First-principles data

trigonal RbTlMgBr6 (No. 149) | r2SCAN+rVV10 | field gradient Vzz (Mg) -0.075 ×10²¹ V/m² | field gradient's asymmetry (Mg) 0.00 | quadrupole coupling size (Mg) 0.362 MHz | highest NQR line (Mg) 0.109 MHz | field gradient Vzz (Br) 24.3 ×10²¹ V/m² | field gradient's asymmetry (Br) 0.72
CuAu-ordered InGaSb2 | r2SCAN+rVV10 | field gradient Vzz (In) -1.77 ×10²¹ V/m² | field gradient's asymmetry (In) 0.00 | quadrupole coupling size (In) 33.1 MHz | highest NQR line (In) 5.52 MHz | field gradient Vzz (Ga) 0.78 ×10²¹ V/m² | field gradient's asymmetry (Ga) 0.00
Mg3RhGa3 (C2/m) | DFT (r2SCAN) | field gradient Vzz (Rh) -5.74 ×10²¹ V/m² | field gradient's asymmetry (Rh) 0.49
tetragonal Mn5As4 (No. 87) | DFT (r2SCAN) | field gradient Vzz (As) -4.10 ×10²¹ V/m² | field gradient's asymmetry (As) 0.52 | quadrupole coupling size (As) 30.8 MHz | highest NQR line (As) 16.1 MHz
trigonal SrYIO6 (No. 163) | DFT (r2SCAN) | field gradient Vzz (Sr) -0.085 ×10²¹ V/m² | field gradient's asymmetry (Sr) 0.00 | quadrupole coupling size (Sr) 0.630 MHz | highest NQR line (Sr) 0.105 MHz | field gradient Vzz (Y) 11.5 ×10²¹ V/m² | field gradient's asymmetry (Y) 0.00
Ta2NbRh9 (P4/mmm) | DFT (r2SCAN) | field gradient Vzz (Ta) -0.32 ×10²¹ V/m² | field gradient's asymmetry (Ta) 0.00 | quadrupole coupling size (Ta) 24.2 MHz | highest NQR line (Ta) 5.18 MHz | field gradient Vzz (Nb) 0.32 ×10²¹ V/m² | field gradient's asymmetry (Nb) 0.00
monoclinic LaYS3 (lanthanum yttrium sulfide) (No. 11) | r2SCAN+rVV10 | field gradient Vzz (La) 7.61 ×10²¹ V/m² | field gradient's asymmetry (La) 0.82 | quadrupole coupling size (La) 37.9 MHz | highest NQR line (La) 7.54 MHz | field gradient Vzz (Y) -3.74 ×10²¹ V/m² | field gradient's asymmetry (Y) 0.83
CsSrPS4 (P21/m) | r2SCAN+rVV10 | field gradient Vzz (Cs) 6.03 ×10²¹ V/m² | field gradient's asymmetry (Cs) 0.89 | quadrupole coupling size (Cs) 0.500 MHz | highest NQR line (Cs) 0.098 MHz | field gradient Vzz (Sr) -3.92 ×10²¹ V/m² | field gradient's asymmetry (Sr) 0.62
orthorhombic YPtGa2 (No. 63) | DFT (r2SCAN) | field gradient Vzz (Y) -5.65 ×10²¹ V/m² | field gradient's asymmetry (Y) 0.92 | field gradient Vzz (Ga) 4.03 ×10²¹ V/m² | field gradient's asymmetry (Ga) 0.04 | quadrupole coupling size (Ga) 16.7 MHz | highest NQR line (Ga) 8.33 MHz
orthorhombic SrIrGa2 (No. 59) | DFT (r2SCAN) | field gradient Vzz (Sr) 1.95 ×10²¹ V/m² | field gradient's asymmetry (Sr) 0.73 | quadrupole coupling size (Sr) 14.4 MHz | highest NQR line (Sr) 2.29 MHz | field gradient Vzz (Ga) 12.0 ×10²¹ V/m² | field gradient's asymmetry (Ga) 0.08
cubic Sr6In2NF (No. 225) | r2SCAN+rVV10 | field gradient Vzz (Sr) -6.23 ×10²¹ V/m² | field gradient's asymmetry (Sr) 0.00 | quadrupole coupling size (Sr) 45.9 MHz | highest NQR line (Sr) 7.65 MHz | field gradient Vzz (In) 6.07 ×10²¹ V/m² | field gradient's asymmetry (In) 0.17
trigonal Tl2SnAs2O6 (No. 164) | r2SCAN+rVV10 | field gradient Vzz (Tl) -18.9 ×10²¹ V/m² | field gradient's asymmetry (Tl) 0.00 | field gradient Vzz (Sn) 1.52 ×10²¹ V/m² | field gradient's asymmetry (Sn) 0.00 | field gradient Vzz (As) -23.5 ×10²¹ V/m² | field gradient's asymmetry (As) 0.00
tetragonal Sr2PdIn8 (No. 123) | DFT (r2SCAN) | field gradient Vzz (Sr) 0.55 ×10²¹ V/m² | field gradient's asymmetry (Sr) 0.00 | quadrupole coupling size (Sr) 4.07 MHz | highest NQR line (Sr) 0.678 MHz | field gradient Vzz (Pd) -1.21 ×10²¹ V/m² | field gradient's asymmetry (Pd) 0.00
monoclinic Y2MnC2 (No. 12) | DFT (r2SCAN) | field gradient Vzz (Mn) -11.3 ×10²¹ V/m² | field gradient's asymmetry (Mn) 0.35 | quadrupole coupling size (Mn) 90.2 MHz | highest NQR line (Mn) 26.4 MHz
orthorhombic CaZnO2 (No. 62) | DFT (r2SCAN) | field gradient Vzz (Ca) -0.97 ×10²¹ V/m² | field gradient's asymmetry (Ca) 0.84 | quadrupole coupling size (Ca) 0.959 MHz | highest NQR line (Ca) 0.190 MHz | field gradient Vzz (Zn) 6.01 ×10²¹ V/m² | field gradient's asymmetry (Zn) 0.77
monoclinic C14H12MnN2O6 (No. 14) | r2SCAN+rVV10 | field gradient Vzz (N) -10.8 ×10²¹ V/m² | field gradient's asymmetry (N) 0.36 | quadrupole coupling size (N) 5.35 MHz | highest NQR line (N) 4.50 MHz | field gradient Vzz (Mn) 2.22 ×10²¹ V/m² | field gradient's asymmetry (Mn) 0.04